bond scission in a free Nb(OH)4 molecule to form Nb(OH)3 and OH by PBE0-D3(BJ)//ωB97X-D3(BJ) (remark: not checked against measurements; a ground state's spin is unsure) => bond dissociation energy at 0 K 4.57 eV
Ta(CH3O)(a) → Ta(a) + CH3O(a) on the TaSi2(10-12) surface terminated by Si by harmonic transition-state theory on r2SCAN+rVV10//rev-vdW-DF2 (remark: the same calculation in rev-vdW-DF2 missed its lab check on barriers; the saddle has no imaginary mode on a rigid slab; the barrier may be too low, as DFT didn't follow the whole path) => log10 of the forward rate constant in s⁻¹ at 200 °C -9.5, log10 of the forward rate constant in s⁻¹ at 300 °C -5.8, log10 of the forward rate constant in s⁻¹ at 400 °C -3.2, common logarithm of the rate constant of the back reaction in s⁻¹ per site, at 300 °C and unit coverages 4.8
amorphous InGaZnO4 (cooled at 270 K/ps), Ga atom (neighbours O at 1.83, 1.86, 1.87 and 1.88 Å; nearest metal Zn at 2.89 Å), defect-free, quenched sample 4 by HSE06 ΔSCF on r2SCAN geometries (remark: not checked against measurements; a learned potential made the glass) => ΔBE(Ga 2p) relative to the Ga mean in the defect-free film 0.16 eV
a-Si3N4 with an areal density of 4.3 per nm² for NH2 and 4.3 per nm² for NH, reaction NH2* + triazole → C2H2N3* + NH3 (triazole = 1,2,4-triazole), 1.16 nm² cell by r2SCAN+rVV10 (remark: not checked against measurements; its edge-sharing tetrahedra may be unusually reactive; one patch of a glass that a learned potential made; the slab has a lower form) => reaction energy to the adsorbed products, relative to the separated reactants -0.76 eV, reaction energy to the fully separated products, referenced to the separated reactants -0.29 eV, by-product desorption energy 0.46 eV
H2O* → OH* + H* on Ir(111) by harmonic transition-state theory on optB88-vdW//rev-vdW-DF2 (remark: the same calculation in rev-vdW-DF2 missed its lab check on barriers) => log10 of the forward rate constant in s⁻¹ at 200 °C 5.0, log10 of the forward rate constant in s⁻¹ at 300 °C 6.2, log10 of the forward rate constant in s⁻¹ at 400 °C 7.1, common logarithm of the rate constant of the back reaction in s⁻¹ per site, at 300 °C and unit coverages 8.5, log₁₀ of the surface reaction probability per collision from the gas phase at 300 °C -4.7
δ-Al3Pd2, r2SCAN structure by PBEsol + Boltzmann transport with a constant mean free path (remark: the same calculation in r2SCAN missed its lab check) => low-field Hall coefficient R_0 for H ∥ a at T = 295 K 1.80 ×10⁻¹⁰ m³/C, low-field ordinary Hall coeff. (295 K, B ∥ c, n-type negative) 3.03 ×10⁻¹⁰ m³/C, ordinary Hall effect (OHE) coefficient averaged over orientations at 295 K (weak field, negative for electrons) 2.21 ×10⁻¹⁰ m³/C
SiH4 on non-crystalline HfO2 with 6.7 F per nm², coverage 0.84 per nm², intact by r2SCAN+rVV10 (remark: one small patch, and a learned potential made the glass; the surface is metastable, as it has a lower form) => shortest bond from adsorbate H to surface Hf 2.50 angstrom, largest Δr(Si–H) upon adsorption 0.014 angstrom
CHCHC(a) → CHCC(a) + H(a) step on the C49-TiSi2(021) slab terminated by Si (bulk cell with a < c < b) by rev-vdW-DF2 (remark: a much lower path may exist) => d_TS(C-H), breaking bond 1.34 angstrom, absolute value of the transition-state imaginary frequency, frozen slab 373 cm^-1, net adsorbate charge at the transition state from Bader analysis -2.33 e, ΔE_ZPE‡ for the forward reaction -0.18 eV
non-crystalline In-Ga oxide of metal composition In:Ga = 1:1, In atom (bonded to 7 O; 3.31 Å from the defect) at interstitial H (charge -1; as H on metal; nearest metals Ga at 1.7 Å, In at 2.0 Å, Ga at 2.7 Å, In at 3.3 Å and In at 3.3 Å) by r²SCAN (remark: not checked against measurements; a learned potential made the glass; usually not the lowest form at this charge; without the cell's charged background, about 0.2 eV higher per unit of positive charge; with the core hole its sign may differ) => initial-state chemical shift of the In 1s binding energy from its mean in the defect-free film 0.01 eV, initial-state ΔBE(In 1s) vs. the same atom without the defect -0.21 eV
TaP (space group I41md), free-standing 0.92 nm diameter [110] nanowire, 20 atoms per repeat, as Ta10P10, 300 K, current along the wire by RPBE on rescaled r2SCAN geometries (remark: not checked against measurements) => ballistic conductance at E − E_F = -0.2 eV 4.48 G₀, ballistic conductance at E − E_F = -0.1 eV 4.00 G₀, ballistic conductance at E − E_F = +0.1 eV 4.03 G₀, ballistic conductance at E − E_F = +0.2 eV 3.17 G₀
oxygen-doped wurtzite AlN (12.5% of the anion sites) with 4.17% compensating cation vacancies, stress-free, Al46N42O6 cell by r2SCAN+rVV10 => density (ρ) 3.225 g/cc, effective polar phonon frequency for E ⊥ c 675 cm^-1, effective polar phonon frequency along the c axis 568 cm^-1
a-Al2O3 with a surface OH coverage of 7.2 per nm², reaction [C5H7O2]* + Mo(CO)6 → [C5H7O2]Mo(CO)5* + CO at a full inhibitor layer of acetylacetone (enol) (bound by Hacac + OH* → C5H7O2* + H2O; 3.6 per nm²), less one molecule per cell,, 1.11 nm² cell, gas at 10 Pa by transition-state theory on rev-vdW-DF2//r2SCAN+rVV10 (remark: not checked against measurements; one patch of a glass that a learned potential made; the slab has a lower form; with estimated vibrations) => Arrhenius E_a of the reaction from the adsorbed state at 250 °C 1.23 eV, log10(k/s⁻¹) from the adsorbed state at 250 °C 1.5, lg(k_rev/s⁻¹), T = 250 °C 8.1, log10 of the probability of reaction per gas-surface collision at 250 °C -12.4